DFT results

Crystal & System & Theory & Change in the cell's outward dipole (at the transition state, from the surface before the step) [e Å] & Hirshfeld charge of the reacting Si atom (at the transition state) [e] & Hirshfeld charge of the reacting F atom (at the transition state) [e] & Hirshfeld charge of the reacting O atom (at the transition state) [e] & Hirshfeld charge of the reacting H atom (at the transition state) [e] & Change in the cell's outward dipole (after the step, with any gaseous product gone, from the surface before the step) [e Å] \\
\hline
F-terminated Si(111) (one F per surface Si atom) & etch step (*Si)3SiF + MeOH(g) → (*Si)3Si(OCH3) + HF(g) (MeOH replacing F), 1.15 nm² cell & r2SCAN+rVV10 & 0.64 & 0.18 & -0.22 & -0.10 & 0.14 & 0.33 \\